Sr6SnO8 in #225, Dy_Sr defect by hybrid DFT (HSE06) (remark: further charges may be stable; 4f levels left out) → (0/+1) defect level above the top of the valence band 3.93 eV, (0/+1) defect level below the bottom of the conduction band 0.04 eV
C5H3ClCuNS in P21/c, (001) surface, ending in H over H, C (out of CH), C (out of CN), Cl (out of CSCl), C, C, CS (out of CSCl), N (out of CN), H (out of CH), Cu and H by r²SCAN+rVV10 → computed E_gap at the surface 1.40 eV